First-principles data

Sn3AgSe4 (I4/mmm) by r2SCAN+rVV10 → calculated E_gap 0.00 eV
RuRa2F8 (C2/m) by HSE06 hybrid DFT → calculated E_gap 2.82 eV
SnCaRa (Pnma) by HSE06 hybrid DFT → calculated E_gap 0.64 eV
C5H5ClN2 (P21/c) by HSE06 hybrid DFT → calculated E_gap 3.82 eV
C19H18O2 (Cc) by HSE06 hybrid DFT → calculated E_gap 3.89 eV
AlIn5Cl8 (F-43m) by HSE06 hybrid DFT → calculated E_gap 3.82 eV
AlCr3 (Fm-3m) by HSE06 hybrid DFT → calculated E_gap 0.00 eV
ZnAl2S4 (Pm) by HSE06 hybrid DFT → calculated E_gap 3.03 eV; vs experiment: ZnAl2S4 (spinel, Fd-3m): band gap = 3.42 eV
AlPSe2S2 (P1) by HSE06 hybrid DFT → calculated E_gap 2.59 eV
L21 InAu2Yb by r2SCAN meta-GGA → calculated E_gap 0.00 eV
α-ZrBaF6 by HSE06 hybrid DFT → calculated E_gap 8.79 eV
CoNiCl4 (P2/m) by HSE06 hybrid DFT → calculated E_gap 4.15 eV
orthorhombic LaP5O14 by HSE06 hybrid DFT → calculated E_gap 7.54 eV
ZnVO(PO4) (C2/c) by HSE06 hybrid DFT → calculated E_gap 2.70 eV
Al4FeMg (Pmma) by r2SCAN meta-GGA → calculated E_gap 0.00 eV
SnSrO3 (C2/c) by HSE06 hybrid DFT → calculated E_gap 4.01 eV; vs experiment: SnSrO3 (perovskite, Pnma): optical gap = 4.06 eV